According to r2SCAN, the Ta-Nb-Rh compound Ta₅Nb₄Rh [P4/mmm] has a reflectance at a wavelength of 450 nm of 49 %, a reflectance at a wavelength of 550 nm of 56 %, a reflectance at a wavelength of 633 nm of 65 % and a reflectance at a wavelength of 650 nm of 67 %.

According to r2SCAN, the Ca-In-Sn compound Ca₄In₃Sn [P4/mmm] has a reflectance at a wavelength of 450 nm of 53 %, a reflectance at a wavelength of 550 nm of 58 %, a reflectance at a wavelength of 633 nm of 70 % and a reflectance at a wavelength of 650 nm of 71 %.

According to r2SCAN, titanium(II) telluride [I4₁md] has a reflectance at a wavelength of 450 nm of 49 %, a reflectance at a wavelength of 550 nm of 44 %, a reflectance at a wavelength of 633 nm of 40 % and a reflectance at a wavelength of 650 nm of 41 %.

According to r2SCAN, the Y-Sc-In compound Y₃ScIn₁₂ [P4/mmm] has a reflectance at a wavelength of 450 nm of 67 %, a reflectance at a wavelength of 550 nm of 71 %, a reflectance at a wavelength of 633 nm of 72 % and a reflectance at a wavelength of 650 nm of 71 %.

At the r²SCAN+rVV10 level, dicopper selenide [C2/m] shows a reflectance at a wavelength of 450 nm of 36 %, a reflectance at a wavelength of 550 nm of 41 %, a reflectance at a wavelength of 633 nm of 46 % and a reflectance at a wavelength of 650 nm of 46 %.

At the r2SCAN level, the Rh-Pd-Au-Sn compound RhPdAuSn [F4̄3m] shows a reflectance at a wavelength of 450 nm of 42 %, a reflectance at a wavelength of 550 nm of 50 %, a reflectance at a wavelength of 633 nm of 55 % and a reflectance at a wavelength of 650 nm of 56 %.

At the r2SCAN level, the Y-Ni-Al compound YNi₄Al [Cmmm] shows a reflectance at a wavelength of 450 nm of 55 %, a reflectance at a wavelength of 550 nm of 62 %, a reflectance at a wavelength of 633 nm of 63 % and a reflectance at a wavelength of 650 nm of 64 %.

At the r2SCAN level, the Pt-Ga-Al compound PtGa₂Al₈ [C2/m] shows a reflectance at a wavelength of 450 nm of 76 %, a reflectance at a wavelength of 550 nm of 76 %, a reflectance at a wavelength of 633 nm of 75 % and a reflectance at a wavelength of 650 nm of 75 %.

According to r²SCAN+rVV10, calcium platinum antimonide (Ca₂PtSb) [P2₁/m] has a reflectance at a wavelength of 450 nm of 46 %, a reflectance at a wavelength of 550 nm of 47 %, a reflectance at a wavelength of 633 nm of 46 % and a reflectance at a wavelength of 650 nm of 45 %.

At the r2SCAN level, Ca5Cu3 [P4/mmm] shows a reflectance at a wavelength of 450 nm of 46 %, a reflectance at a wavelength of 550 nm of 71 %, a reflectance at a wavelength of 633 nm of 76 % and a reflectance at a wavelength of 650 nm of 76 %.

According to r2SCAN, niobium molybdenum gallium carbide (NbMoGaC) [P3̄m1] has a reflectance at a wavelength of 450 nm of 50 %, a reflectance at a wavelength of 550 nm of 46 %, a reflectance at a wavelength of 633 nm of 47 % and a reflectance at a wavelength of 650 nm of 50 %.

According to r²SCAN+rVV10, Sn₆Te₃Se₂S [C2/m] has a reflectance at a wavelength of 450 nm of 68 %, a reflectance at a wavelength of 550 nm of 68 %, a reflectance at a wavelength of 633 nm of 70 % and a reflectance at a wavelength of 650 nm of 69 %.

According to r2SCAN, NbPd6Bi [P4/mmm] has a reflectance at a wavelength of 450 nm of 57 %, a reflectance at a wavelength of 550 nm of 61 %, a reflectance at a wavelength of 633 nm of 59 % and a reflectance at a wavelength of 650 nm of 59 %.

According to r2SCAN, the V-Zn-Al compound VZnAl₂ [I4̄m2] has a reflectance at a wavelength of 450 nm of 47 %, a reflectance at a wavelength of 550 nm of 48 %, a reflectance at a wavelength of 633 nm of 48 % and a reflectance at a wavelength of 650 nm of 47 %.

According to r2SCAN, the Y-Rh-Pd compound YRhPd₄ [Cmmm] has a reflectance at a wavelength of 450 nm of 60 %, a reflectance at a wavelength of 550 nm of 60 %, a reflectance at a wavelength of 633 nm of 65 % and a reflectance at a wavelength of 650 nm of 65 %.

At the r2SCAN level, ordered Ba₀.₇₅Ca₀.₂₅Pt₂ [R3m] shows a reflectance at a wavelength of 450 nm of 45 %, a reflectance at a wavelength of 550 nm of 62 %, a reflectance at a wavelength of 633 nm of 59 % and a reflectance at a wavelength of 650 nm of 58 %.

According to r2SCAN, CsPdH2 [Cmcm] has a reflectance at a wavelength of 450 nm of 15 %, a reflectance at a wavelength of 550 nm of 15 %, a reflectance at a wavelength of 633 nm of 12 % and a reflectance at a wavelength of 650 nm of 14 %.

According to r2SCAN, the Sc-Zr-Ag compound ScZrAg₆ [C2/m] has a reflectance at a wavelength of 450 nm of 43 %, a reflectance at a wavelength of 550 nm of 43 %, a reflectance at a wavelength of 633 nm of 52 % and a reflectance at a wavelength of 650 nm of 54 %.

According to r2SCAN, La2Pt9Ga [Cmmm] has a reflectance at a wavelength of 450 nm of 57 %, a reflectance at a wavelength of 550 nm of 62 %, a reflectance at a wavelength of 633 nm of 64 % and a reflectance at a wavelength of 650 nm of 64 %.

According to r2SCAN, ScZnGa6 [Cmmm] has a reflectance at a wavelength of 450 nm of 74 %, a reflectance at a wavelength of 550 nm of 77 %, a reflectance at a wavelength of 633 nm of 78 % and a reflectance at a wavelength of 650 nm of 78 %.

According to r²SCAN+rVV10, HfSbTe [Immm] has a reflectance at a wavelength of 450 nm of 41 %, a reflectance at a wavelength of 550 nm of 45 %, a reflectance at a wavelength of 633 nm of 47 % and a reflectance at a wavelength of 650 nm of 47 %.

According to r2SCAN, the Ag-Au-Zn compound Ag₂Au₂Zn₅ [C2/m] has a reflectance at a wavelength of 450 nm of 70 %, a reflectance at a wavelength of 550 nm of 73 %, a reflectance at a wavelength of 633 nm of 77 % and a reflectance at a wavelength of 650 nm of 79 %.

According to r2SCAN, the Mg-Ni-Ga compound Mg₂Ni₂Ga [C2/c] has a reflectance at a wavelength of 450 nm of 53 %, a reflectance at a wavelength of 550 nm of 57 %, a reflectance at a wavelength of 633 nm of 61 % and a reflectance at a wavelength of 650 nm of 62 %.

At the r2SCAN level, the Y-Sc-Mg-Pd compound YScMg₂Pd₄ [R3̄m] shows a reflectance at a wavelength of 450 nm of 36 %, a reflectance at a wavelength of 550 nm of 50 %, a reflectance at a wavelength of 633 nm of 49 % and a reflectance at a wavelength of 650 nm of 54 %.